formula  symmetry  theory  magnetic moment per atom [μB/atom]
Be$_{15}$SiB$_2$C$_6$  Imm2  r2SCAN  0.00
Ga$_2$BeSiN$_4$  P3m1  r2SCAN  0.00